Computed values

* amorphous phase of InGaZnO₄ (3 K/ps quench), Zn atom (bonded to 4 O; 3.65 Å from the defect) at an O vacancy holding one H (charge +1; as H on metal; the missing O was bonded to 2 Ga and 1 Zn; nearest metals Ga at 1.7 Å, Zn at 1.8 Å, Ga at 2.1 Å, Zn at 3.6 Å and In at 3.6 Å): r2SCAN (remark: not checked against measurements; a learned potential made the glass; includes a lasting rearrangement of the glass; without the cell's charged background, about 0.2 eV higher per unit of positive charge; with the core hole its sign may differ) initial-state Zn 1s binding-energy shift (relative to its element's mean in the defect-free film) 0.14 eV, initial-state Zn 1s binding-energy shift (relative to the same atom without the defect) 0.15 eV